Calculations on YRh2PtB (P4/mmm) with DFT-PBEsol yield a volume of 15 Å³/atom.

Calculations on ordered Sc$_{0.5}$Al$_{0.5}$N (P4/mmm) (+0.8% biaxial strain in the (001) plane) with PET-MAD-S 1.6 (machine-learned potential) yield a volume of 10 Å³/atom.

With DFT (LDA), we obtain for TiNbAu (P4/nmm) (at 16 GPa) a volume of 15 Å³/atom.

With DFT-r2SCAN, we obtain for Sn2Ta3SbO12 (P1) a volume of 13 Å³/atom.

Calculations on AlGe2Sb (I-42d) (+0.8% biaxial strain in the (001) plane) with DFT-r2SCAN yield a volume of 27 Å³/atom.

With BEEF-vdW, we obtain for Ag3Al5 (P-6m2) a volume of 17 Å³/atom.

With SevenNet-l3i5 (machine-learned potential), we obtain for KO$_5$PZr (C2/c) a volume of 14 Å³/atom.

With PET-OMat-S (machine-learned potential), we obtain for CuPtZn$_2$ (Cmmm) a volume of 14 Å³/atom.